DFT results

ZnInGaO4 (R3m), Fe on Ga's site, ordered model, charge +1, 4 unpaired electrons, no free-carrier scattering, 1e20 defects/cm³
functional: HSE06 (partly with r2SCAN force constants) + T-matrix and Boltzmann transport
remark: the same calculation in r2SCAN missed its lab check on dopants that give free carriers; leaves out scattering by the defect's spin or reorientation; the change in the bonds probably reaches beyond the atoms calculated; the real, disordered material conducts heat much less well
average phonon-defect scattering rate at 1.5 THz due to the mass difference only: 0.020 ns⁻¹

alpha-alumina, H at the O position (HO), charge -2, 1 unpaired electron, H relaxed off the site, like an interstitial beside a vacancy, no free-carrier scattering, 1e20 defects/cm³
functional: HSE06 (partly with r2SCAN force constants) + T-matrix and Boltzmann transport
remark: the same calculation in r2SCAN missed its lab check on dopants that give free carriers; leaves out scattering by the defect's spin or reorientation
average phonon-defect scattering rate at 2 THz due to the mass difference only: 0.021 ns⁻¹
average phonon-defect scattering rate at 3 THz due to the mass difference only: 0.098 ns⁻¹
average phonon-defect scattering rate at 4 THz due to the mass difference only: 0.29 ns⁻¹
average phonon-defect scattering rate at 6 THz due to the mass difference only: 1.2 ns⁻¹
average phonon-defect scattering rate at 8 THz due to the mass difference only: 2.4 ns⁻¹
average phonon-defect scattering rate at 12 THz due to the mass difference only: 12 ns⁻¹